DFT results

## AgCu5F12 in P-1
r2SCAN shifted to the HSE06 gap results
refractive index at 589 nm (at 33° from c): 1.70
refractive index at 589 nm (at 38° from b): 1.89
refractive index at 589 nm (at 43° from a): 1.98

## CaMgBi2 in P4/nmm
r2SCAN+rVV10 results
interband ε2 (3 eV): 17
interband ε2 (5 eV): 7.3

## Mg2TiRh5B2 in P4/mbm
r²SCAN results
energy of formation: -0.69 eV per atom

## Pt3Zn2Ga in P-3m1
r²SCAN results
interband ε2 (0.5 eV): 32
interband ε2 (0.75 eV): 11
interband ε2 (1 eV): 6.7
interband ε2 (1.25 eV): 6.0
interband ε2 (1.5 eV): 6.6
interband ε2 (2 eV): 7.5

## Ca4Rh in Pm-3m
r²SCAN results
electrons per atom (filled shells, Rh 4d): 9.2
band centre from the Fermi level (filled shells, Rh 4d): -1.84 eV

## Tl2Pt(IO3)6 in R-3
r²SCAN results
mean Bader basin volume (Tl): 27.5 Å³
mean Bader basin volume (Pt): 12.4 Å³
mean Bader basin volume (I): 16.6 Å³
mean Bader basin volume (O): 14.7 Å³

## SrCaSbF2 in I4mm
r²SCAN results
volume: 21.3 Å³ per atom

## Hf4GeSi in I422
r²SCAN results
nearest neighbours (Ge–Si): 2.61 Å
nearest neighbours (Hf–Ge): 2.81 Å

## Sc2Co5InSi2 in P4/mbm
r²SCAN results
nearest neighbours (Co–Si): 2.24 Å
nearest neighbours (Co–In): 2.67 Å
nearest neighbours (Sc–Si): 2.69 Å

## C15H14BrN in Cc
r2SCAN + spin-orbit coupling results
valence spin splitting: 0.00 meV
conduction spin splitting: 0.00 meV

## KCrBrCl2 in P4/mmm
r2SCAN+U+rVV10 results
computed whole band gap of the insulating spin: 5.06 eV

## Rb2KHfOF5 in I4mm
r²SCAN results
electrons per atom (filled shells, O 2p): 5.0
band centre from the valence band top (filled shells, O 2p): -0.15 eV
electrons per atom (filled shells, F 2p): 5.7
band centre from the valence band top (filled shells, F 2p): -3.31 eV

## BaAgAu2Ga in I-4m2
r²SCAN results
interband ε2 (3 eV): 5.3
interband ε2 (5 eV): 5.0

## FrCuS3 in C2/c
HSE06 results
computed least direct gap: 2.14 eV
computed band gap with spin-orbit coupling: 1.93 eV
computed least direct gap with spin-orbit coupling: 2.14 eV

## C7H6BrN3O in P-1
r2SCAN+rVV10 results
hole mass (at 22° from a): 1.5 m_e
hole mass (at 15° from [1−10]): 2.1 m_e
hole mass (at 15° from the normal to the ab plane): 7.2 m_e

## GdInTe2 in R-3m
r2SCAN+rVV10 results
quadrupole coupling size (In): 15.8 MHz
highest NQR line (In): 2.63 MHz
field gradient Vzz (Te): 5.05 ×10²¹ V/m²
field gradient's asymmetry (Te): 0.00